First-principles data

Compound; Case; Functional; Remark; Result
amorphous In-Ga-Zn oxide (In:Ga:Zn = 1:2:1); Ga atom (bonded to 4 O at 1.81 to 1.91 Å), defect-free, quenched sample 5; r²SCAN with semicore states; "such values missed their lab check; a learned potential made the glass"; nuclear quadrupole coupling constant C_Q of ⁷¹Ga 13.2 MHz
the gas-phase reaction Al(CH3)3 + HOSiH2OSiH2OH → Al(OSiH2OSiH2OH)(CH3)2 + CH4; "path: direct proton transfer from the second OH; second reactant: a molecular model of a pair of neighbouring silanols; surface modeled: silica"; r²SCAN-D4//ωB97X-D3(BJ); not checked against measurements; singlet TS enthalpy relative to isolated reactants (T = 298 K) -49.0 kJ mol⁻¹
amorphous InGa₃Zn₂O₈ capped with amorphous Al₂O₃; "O atom (bonded to 1 H at 0.97 Å, 1 Al at 1.81 Å, 1 Ga at 2.13 Å and 1 Zn at 2.22 Å; bonded to the added H; 0.3 Å into the amorphous InGa3Zn2O8 from the interface) at interstitial H (charge +1; 0.9 Å into the amorphous InGa3Zn2O8 from the interface) in a stack"; HSE06 ΔSCF; "atoms' shifts narrowly missed their lab check; one small model of the interface"; O 1s binding energy shift with respect to the same atom without the defect 2.20 eV
amorphous multicomponent oxide with In, Ga and Zn cations in a mole ratio of 5:1:6; "Zn atom (bonded to 4 O; 3.92 Å from the defect) at an O vacancy with one H 3.2 Å away (charge -1; as H on metal; the missing O was bonded to 1 In, 1 Ga and 1 Zn; the metals nearest to the vacant site are In at 1.7 Å, In at 2.0 Å, In at 2.3 Å, Zn at 2.3 Å and Zn at 3.7 Å)"; DFT (r2SCAN); "not checked against measurements; a learned potential made the glass; the structure isn't a minimum in HSE06; metals trap two of the electrons, and in HSE06 such forms are almost never as stable as charge +1; without the cell's charged background, about 0.2 eV higher per unit of positive charge; with the core hole its sign may differ"; "initial-state zinc 1s core-electron binding energy minus its mean value in the film without defects 0.04 eV; ΔEB(Zn 1s, initial state) with respect to the same site in the defect-free cell -0.07 eV"